Computed values

## Ag2MgGeTe4 (P1, no. 1)
PBEsol results
volume: 31.1 Å³/atom

## MoZn2O4 (C2/c, no. 15)
r2SCAN results
lattice constant a: 7.861 Å
lattice constant b: 10.92 Å
lattice constant c: 4.789 Å
density: 5.192 g/cm³
mean distance to the nearest neighbour: 1.863 Å
β of the conventional cell: 115.3 °

## diniobium carbide (P-3m1, no. 164), sheared by +1.2% between the [1-100] and [11-20] axes
PET-OMat-S (machine-learned potential) results
energy relative to the unstrained cell: 0.867 meV/atom
shear stress: 1.604 GPa

## CrZr2HfC4 (P-1, no. 2), C2/m atomic arrangement
r2SCAN results
magnetic moment: 0.24 μB/atom

## L12 AgPt3, uniaxial [111] strain of +0.75%
LDA results
remark: doubtful
density of states within about 0.2 eV of the Fermi level: 0.952 states/eV per atom

## TaFeGa5 (P4/mmm), -0.75% biaxial strain in the (001) plane
PBEsol results
reflectance at 589 nm: 52.09 %
refractive index at 589 nm: 3.290
extinction coefficient at 589 nm: 3.010
refractive index at 193 nm: 1.317
extinction coefficient at 193 nm: 3.116

## CHP5O3 (Cc, no. 9)
rVV10 results
formation energy: -0.62 eV/atom

## Fe2TeS6 (P4_2/mnm, no. 136), 5 GPa
PBEsol results
density of states within about 0.4 eV of the Fermi level: 0.656 states/eV per atom
spin polarisation near the Fermi level: -11.83 %
largest spin moment on one atom: 1.105 μB

## Ga3PAsSb (P3m1, no. 156), ordering with P3m1 symmetry, 17% of pairs unlike
HSE06 results
computed band gap: 0.19 eV

## Mn6Te5S (R3, no. 146), uniaxial [11-20] strain of +1.6%
HISS results
computed smallest direct gap: 2.024 eV
largest spin moment on one atom: 4.632 μB

## Zn3Ti2Hf (P4/mmm, no. 123)
HSE06 results
elastic constant C44: 100.4 GPa
Poisson's ratio (Hill average): 0.293

## AuPd5Ge3 (P6_3/mcm, no. 193), 2.5 GPa
PBEsol results
volume: 14.8 Å³/atom

## silane (I-43m, no. 217)
HSE06+D3 results
computed band gap: 8.26 eV

## CoNi2Zn (P4/mmm)
PBEsol results
bulk modulus: 195 GPa

## C2H6Cl5SeTa (Cmc2_1, no. 36)
vdW-DF-cx results
remark: doubtful: it includes the strain energy of another functional's geometry
formation energy: -0.70 eV/atom

## Ca2ZnSO6 (R-3)
HSE06 results
formation energy: -1.96 eV/atom

## Mg2Pb3S5 (I4/mmm, no. 139)
PBEsol results
remark: without LO-TO splitting
highest zone-center phonon: 342 cm-1

## SnCdCu2Te4 (I-42m, no. 121), +3% axial strain along [100] at fixed cross-section
r2SCAN0 results
computed band gap: 1.31 eV

## TiN (P-6m2)
WC results
density of states within about 0.4 eV of the Fermi level: 0.657 states/eV per atom
spin polarisation near the Fermi level: 17.73 %
largest spin moment on one atom: 0.309 μB

## Sc2GeO2 (I4/mmm, no. 139)
rSCAN results
density of states within about 0.2 eV of the Fermi level: 0.253 states/eV per atom

## GaNiW4S8 (F-43m, no. 216)
MACE-MPA-0 (machine-learned potential) results
bulk modulus: 152 GPa

## C2H6Cl5TaTe (Cmc2_1, no. 36), 1 GPa
rVV10 results
lowest optical phonon at the zone centre (negative if imaginary): 16.53 cm⁻¹

## strontium indate (C2/m, no. 12), lattice fixed to that of SrBi2O4
rev-vdW-DF2 results
electron effective mass: 0.25 m_e

## Al2Si2O7 (P2_1/m, no. 11)
PBEsol results
volume: 10.3 Å³/atom